When rutile hafnia is calculated with GW (G0W0@PBE), the theoretical minimum direct energy gap is 5.654 eV. Measurements on HfO2 (phase not stated) find a smallest direct gap of 5.9 eV.

We ran r2SCAN meta-GGA on ScGe2SbTe5 in P3m1 and found that its theoretical minimum direct energy gap is 0.352 eV.